Simulation summary

Calculations on MnZnGe (I4/mmm, #139) with r2SCAN + SOC yield a MAE density of 0.16 MJ/m³ and a magneto-crystalline anisotropy energy E_MCA of 0.045 meV per magnetic atom.

With DFT (r2SCAN), we obtain for Pd2AuGe4 (R-3m, #166) a Vzz at the Au nucleus of -16.7 ×10²¹ V/m² and an asymmetry parameter of the electric field gradient at Au of 0.00.